Computed values

Formula & Symmetry & Case & Method & Vacuum work function [eV] \\
\hline
Zr$_2$NbC$_3$ & Pnma & (010) face & r2SCAN & 3.49 \\